Computed values

## one W adatom on the Cu(111) surface biaxially compressed by 1.5%
r2SCAN+rVV10 results
shortest distance to an Cu atom at the most stable adsorption site: 2.46 Å
elevation above the unadsorbed surface's outermost atom at the energetically lowest site: 1.97 Å
Bader charge at the preferred adsorption site: 0.28 e
absolute Hirshfeld spin moment of the adatom at its most stable site: 3.77 Bohr magnetons